Computed values

* Fe8MoO28P7 in P1: r²SCAN+U net magnetization 0.00 μB/atom
* Li3SbTe3 in Pna21: r²SCAN+D4 net magnetization 0.00 μB/atom
* PrMg35B72 in P6/mmm: r2SCAN (remark: 4f moments left out) net magnetization 0.00 μB/atom
* Ge3Pt4Y in P4/mmm: PBEsol net magnetization 0.00 μB/atom
* In2GeTe6 in C2/c: r²SCANh net magnetization 0.00 μB/atom
* HfTiAl2 in I4/mmm: r2SCAN net magnetization 0.00 μB/atom
* Pd2PtGe3 in Pnma: r2SCAN net magnetization 0.00 μB/atom
* RuIrGa2 in P4/mmm: r2SCAN net magnetization 0.00 μB/atom